Simulation summary

BaSrCa2In2 intermetallic (space group P-3m1) by DFT (r2SCAN) → volume 37.2 Å³ per atom
Pt2Cu3 intermetallic (space group R-3m) by DFT (r2SCAN) → enthalpy of formation -0.14 eV/atom